Se2S (P1, No. 1) (temp. 300 K) was studied in r2SCAN+rVV10, where its third-order force as a percentage of the second-order force for classical thermal displacements equals 20, its percent of heat-carrying phonon scattering due to four-phonon processes equals 21 and its percentage contribution of tunneling to thermal conductivity equals 17. Within r2SCAN + SOC, gold(I) iodide (P42/ncm, No. 138) is found to have an undoped Seebeck coefficient at 900 K of 1 uV/K. Within r2SCAN+rVV10 with HSE06 band edges, Cl vacancy in Cd2AsCl2 (P21/c) (site 4e at 0.42 0.2 0.92) is found to have an emission FWHM at room temperature for hole capture in charge state -3 of 0.39 eV. Within r2SCAN + SOC, TaNbCo6 (Pmm2) is found to have a Ta orbital moment for magnetization along the a axis of -0.004 μB and a Nb orbital moment for magnetization along the a axis of 0.002 μB. Within G0W0@r2SCAN, plus r2SCAN's shift by spin-orbit coupling, the thorium selenide Th2Se5 (Pbcn, No. 60) (geometry optimized with r2SCAN) is found to have a theoretical band gap of 1.44 eV. Within r2SCAN+rVV10, K5AuO2At2 (Pbam, No. 55) is found to have an asymmetry parameter η of the At EFG tensor of 0.01. Within r2SCAN + SOC, the Sc-Mn-Co compound Sc3MnCo8 (R3m, No. 160) is found to have a magnetic anisotropy constant K of 0.14 MJ/m³, a magnetocrystalline anisotropy energy of 0.015 meV per magnetic atom, a μ₀H_K of 0.33 T, a hardness parameter κ of 0.39 and a theoretical (BH)_max of 191 kJ/m³. the lanthanum osmium platinum chloride La6OsPt2Cl3 (C2/m, No. 12) was studied in r2SCAN+rVV10, where its zz component of the Os electric-field-gradient tensor in its principal axis system equals -12.4 ×10²¹ V/m², its asymmetry parameter η of the Os EFG tensor equals 0.13, its absolute value of the nuclear quadrupole coupling constant of osmium equals 257 MHz and its maximum osmium nuclear quadrupole resonance (NQR) frequency equals 129 MHz. Within r2SCAN + SOC, MnNi4Si (C2/m) is found to have a magnetic anisotropy constant K of 0.52 MJ/m³ and a magnetocrystalline anisotropy energy of 0.21 meV per magnetic atom. Within DFT-r2SCAN, CuIn2SeS3 (P1, No. 1) is found to have a Cu RMS displacement per axis at 0 K of 0.053 Å, an In RMS displacement per axis at 0 K of 0.044 Å, a Se RMS displacement per axis at 0 K of 0.047 Å and a S RMS displacement per axis at 0 K of 0.056 Å. Within r2SCAN+rVV10, IrI4 (C2/m) is found to have a zz component of the Ir electric-field-gradient tensor in its principal axis system of 4.24 ×10²¹ V/m², an asymmetry parameter η of the Ir EFG tensor of 0.53, an absolute value of the nuclear quadrupole coupling constant of iridium of 83.7 MHz and a maximum iridium nuclear quadrupole resonance (NQR) frequency of 43.7 MHz. Within DFT-r2SCAN, Sr2AuGa3Sn4 (P-4m2) is found to have an absolute value of the nuclear quadrupole coupling constant of gold of 98.4 MHz and a maximum gold nuclear quadrupole resonance (NQR) frequency of 49.2 MHz. Within DFT-r2SCAN, the yttrium iridium selenide Y4IrSe3 (Cmmm, No. 65) is found to have a zz component of the Ir electric-field-gradient tensor in its principal axis system of 11.2 ×10²¹ V/m², an asymmetry parameter η of the Ir EFG tensor of 0.87, an absolute value of the nuclear quadrupole coupling constant of iridium of 221 MHz and a maximum iridium nuclear quadrupole resonance (NQR) frequency of 123 MHz. The 197Au Mössbauer spectrum of calcium gold tin germanide Ca3AuSn3Ge2 (P-62m, No. 189) was studied in DFT-r2SCAN, where its Au Mössbauer ΔE_Q equals -0.64 mm/s, its zz component of the Au electric-field-gradient tensor in its principal axis system equals -6.02 ×10²¹ V/m² and its asymmetry parameter η of the Au EFG tensor equals 0.00. Within DD-RSH-CAM, a H interstitial (H_i) in sodium platinum selenide Na2PtSe2 (Cmc21, No. 36) is found to have a transition level ε(+/-) measured from the VBM of 1.34 eV and a transition level ε(+/-) measured down from the CBM of 1.04 eV. KZnF3(100) (Pm-3m)/Bi2O2Se(103) (I4/mmm) was studied in r2SCAN+rVV10 with HSE06 band edges (remark: this method missed its lab check), where its ΔE_c (KZnF3 relative to Bi2O2Se) equals 3.46 eV.